First-principles data

## [Mn(C$_{2}$H$_{3}$O$_{2}$)(OH)(H$_{2}$O)$_{4}$] species in an aqueous medium, octahedral, sextet, ligand bound by 1 carboxyl O; ligand, in any protonation state: acetate
B3LYP-D4/C-PCM with 12 explicit outer waters results
mean bond length from Mn to the ligand's carboxyl O: 2.206 Å
mean bond length from Mn to hydroxide: 2.118 Å
mean bond length from Mn to water: 2.256 Å
number of hydrogen bonds donated to the outer waters: 7
number of hydrogen bonds accepted from the outer waters: 7